formula & symmetry & theory & E$_{coh}$ per atom [eV/atom] & measured \\
\hline
PbClBr & P3m1, No. 156 & AFQMC & 3.151 & - \\
AlGaN$_2$ & Pmc2$_1$, No. 26 & AFQMC & 5.218 & - \\
BeTe & F$\bar{4}$3m, No. 216 & AFQMC & 3.492 & cohesive energy = 661 kJ/mol (heats of formation) \\
LiAlS$_2$ & I$\bar{4}$2d, No. 122 & AFQMC & 4.345 & - \\
SbSCl & C2/m, No. 12 & AFQMC & 3.010 & - \\
Sr2AlAsO6 & Fm-3m & AFQMC & 5.399 & - \\
K1 N2 P1 & Fd-3m & AFQMC & 4.127 & - \\
MgGa2GeN4 & I-42m & AFQMC & 4.544 & - \\
NaInO$_2$ & R$\bar{3}$m, No. 166 & AFQMC & 4.227 & - \\
LiZnPO$_4$ & I$\bar{4}$, No. 82 & AFQMC & 4.863 & - \\
Rb3HCl2 & P-3m1 & AFQMC & 2.791 & - \\
Al$_3$BP$_4$ & Pmm2, No. 25 & AFQMC & 4.404 & - \\
K3H2F & P-3m1 & AFQMC & 2.502 & - \\
MgGeAs$_2$O$_8$ & C2/m, No. 12 & AFQMC & 4.586 & - \\
Se$_2$O & C2, No. 5 & AFQMC & 2.776 & - \\
rocksalt BaO & Fm$\bar{3}$m, No. 225 & AFQMC & 5.107 & cohesive energy = 235 kcal/mol (atomization energy per formula unit) \\